First-principles data

Sr3BiAlO6 [P21/c]
functional: r²SCAN shifted to the HSE06 gap
index of refraction at 589 nm for light polarized 22° from the c-axis: 2.02
n_b(589 nm): 2.03
real part of the refractive index at 589 nm with the electric field 23° off the a axis: 2.04

Au2 Rh1 Y1 [I-4m2, #119]
functional: r2SCAN
real part of the relative permittivity at 633 nm: 5.2
imaginary part of the dielectric constant at a wavelength of 633 nm: 26

Br6 Cs2 Ir1 Rb1 [Fm-3m, #225]
functional: r²SCAN+rVV10
minimum Ir–Br interatomic distance: 2.49 Å
minimum Rb–Br interatomic distance: 3.14 Å
minimum Cs–Br interatomic distance: 4.00 Å

Al10 Cu2 La1 [Fmmm, #69]
functional: r2SCAN
absorptive part of the interband relative permittivity at 3 eV: 15
absorptive part of the interband relative permittivity at 5 eV: 4.8

Ca1 Cu1 Sb2 Sr1 [Cmc2_1, #36]
functional: HSE06
calculated bandgap: 0.00 eV

Ba2 Cr1 In1 Te5 [Cmc2_1, #36]
functional: r²SCAN+rVV10 shifted to the HSE06 gap
index of refraction along a at a wavelength of 589 nm: 3.08
n_b(589 nm): 2.96
n_c(589 nm): 3.11

Ca2 Ni6 P5 [I4/mmm, #139]
functional: r2SCAN
minimum Ni–P interatomic distance: 2.25 Å
minimum Ca–P interatomic distance: 2.95 Å

CsMnSbS3 [Cmcm]
functional: r²SCAN+rVV10
energy offset ΔE to the next same-spin valence band: 0.15 eV

Y2AuIn [P4/mmm]
functional: r2SCAN
bulk resistivity times mean free path along the axis where the product is largest: 16.8 ×10⁻¹⁶ Ω m²

Al3 Cs1 O21 Se8 [P-62c, #190]
functional: r2SCAN
effective mass of electrons in the (001) plane: 7.7 m_e
electron effective mass along [001]: 3.5 m_e

MgNiTi(PO4)3 [R3c]
functional: r²SCAN+U
magnitude of e²qQ/h at the Ni site: 2.51 MHz
highest zero-field quadrupole resonance frequency of the Ni nuclei: 1.25 MHz
V_zz(Ti): 0.27 ×10²¹ V/m²
asymmetry parameter of the electric field gradient at Ti: 0.00
magnitude of e²qQ/h at the Ti site: 1.59 MHz
highest zero-field quadrupole resonance frequency of the Ti nuclei: 0.340 MHz

Mn2CoIr [I-4m2]
functional: r2SCAN
V_zz(Co): 1.50 ×10²¹ V/m²
asymmetry parameter of the electric field gradient at Co: 0.00
magnitude of e²qQ/h at the Co site: 15.2 MHz
highest zero-field quadrupole resonance frequency of the Co nuclei: 3.26 MHz

At2 Cs5 H3 [C2/m, #12]
functional: r²SCAN+rVV10 shifted to the HSE06 gap
n_c(589 nm): 1.78
n_b(589 nm): 1.78
refractive index n at 589 nm for polarisation normal to (100): 1.79

C15H12S8 [P21/c]
functional: r²SCAN+rVV10
electron effective mass m_n* (density of states): 15 m_e
300 K effective density of conduction-band states N_C: 1.5e+21 per cm³
energy separation to the next conduction band: 0.00 eV
hole effective mass m_h*: 2.4 m_e
m_dh*: 3.7 m_e
N_V (300 K): 1.8e+20 per cm³

Ca1 K2 Se4 Zn2 [C2/m, #12]
functional: r²SCAN+rVV10
energy separation between the two highest valence bands: 0.05 eV

In1 Sr4 Zn2 [R-3m, #166]
functional: r2SCAN
n(Zn 3d) per atom summed over filled states: 10
DOS-weighted average of E − E_F over occupied Zn 3d states: -7.35 eV
n(In 5s) per atom summed over filled states: 1.7
DOS-weighted average of E − E_F over occupied In 5s states: -5.15 eV
n(In 5p) per atom summed over filled states: 3.5
DOS-weighted average of E − E_F over occupied In 5p states: -1.14 eV

Pt3 Ru1 Sc4 [I4/mmm, #139]
functional: r2SCAN
reflectance at 450 nm: 35 %
reflectance at 550 nm: 45 %
reflectance at 633 nm: 56 %
reflectance at 650 nm: 58 %

I1 Lu1 O4 Sb2 [P4/mmm, #123]
functional: r2SCAN
E above hull: 19 meV/atom
cohesive energy per atom: 4.79 eV per atom
mass density: 7.42 g/cm³
formation energy per atom including spin-orbit coupling: -2.017 eV per atom

Bi5 O12 Sn2 [C2/m, #12], 119Sn Mössbauer resonance
functional: r2SCAN
δ(Sn) relative to CaSnO3 or SnO2: 0.21 mm/s
electric quadrupole splitting at the tin nucleus: -0.59 mm/s
V_zz(Sn): 7.07 ×10²¹ V/m²
asymmetry parameter of the electric field gradient at Sn: 0.27

Fe5 Mo4 O30 Sr10 W1 [P-1, #2]
functional: r²SCAN+U
Pugh ratio (K/G): 2.57
longitudinal sound velocity v_L: 6.42 km/s
transverse speed of sound: 3.25 km/s
Debye sound velocity v_D: 3.65 km/s
T_D: 469 K
κ_min: 1.3 W/m-K

Br6 Fr2 Mo1 Na1 [Fm-3m, #225]
functional: r²SCAN+U+rVV10
energy offset ΔE to the next same-spin valence band: 0.10 eV

C1 O2 Y3 [Immm, #71]
functional: r2SCAN
average volume per atom: 14.7 Å³/atom

Nb6C3N [R3]
functional: r2SCAN
remark: metallic, and in good metals electrons carry most of the heat
Wiedemann–Franz electronic thermal conductivity at 300 K: 8.2 W/m-K
Pugh ratio (K/G): 2.25
longitudinal sound velocity v_L: 7.43 km/s
transverse speed of sound: 3.93 km/s
Debye sound velocity v_D: 4.39 km/s
T_D: 558 K
κ_min: 1.5 W/m-K

V6WGe [Pm-3]
functional: r2SCAN
bulk modulus: 204 GPa